Calculated properties

Calculations on CsNiO2 (Fd-3m) with r2SCAN+U yield a shear modulus G of 25 GPa and a Young modulus of 68 GPa.
Calculations on monoclinic Y11Sb5O28 (Pm) with r2SCAN yield a shear modulus G of 87 GPa and a Young modulus of 220 GPa.
With r2SCAN, we obtain for hexagonal LaCrC2 (P63/mmc) a shear modulus G of 85 GPa and a Young modulus of 206 GPa.
Calculations on tetragonal NaCaP (P4/nmm) with r2SCAN yield a shear modulus G of 33 GPa and a Young modulus of 80 GPa.
With r2SCAN, we obtain for triclinic zinc pyrovanadate (P-1) a shear modulus G of 28 GPa and a Young modulus of 74 GPa.
Calculations on triclinic BaHg2(AsO4)2 (P-1) with r2SCAN yield a shear modulus G of 19 GPa and a Young modulus of 50 GPa.
With r2SCAN, we obtain for Mo2Mn4Al3C3 (Cmcm) a shear modulus G of 96 GPa and a Young modulus of 220 GPa.
With r2SCAN, we obtain for orthorhombic phosphorus oxynitride (Cmcm) a shear modulus G of 188 GPa and a Young modulus of 446 GPa.